{"compound": "GaN(0001) with adsorbed H", "system": "neutral S atom on N's site, fractional H surface coverage 0.75, slab supercell with 1.05 nm² surface area per side", "method": "rev-vdW-DF2//r2SCAN+rVV10", "remark": "r2SCAN+rVV10 missed its lab check; the polar slab has an unscreened field; the reference has a trapped carrier, so it depends on that one's depth", "segregation energy from the sixth atomic layer to the second atomic layer, negative if favourable [eV]": -1.35, "E(layer 4) − E(layer 6) [eV]": -0.45}
{"compound": "AlN(000-1) covered with H", "system": "neutral Sc atom on Al's site, top layer 75% H-covered, surface cell of 1.00 nm²", "method": "r2SCAN+rVV10", "remark": "this method missed its lab check", "segregation energy from the sixth atomic layer to the second atomic layer (negative if favourable) [eV]": 0.04, "segregation energy from the sixth atomic layer to the fourth atomic layer (negative if favourable) [eV]": -0.22}